Simulation summary

With hybrid DFT (HSE06), we obtain for K2MgNb4O8 (R-3m) an E_form of -2.33 eV atom⁻¹.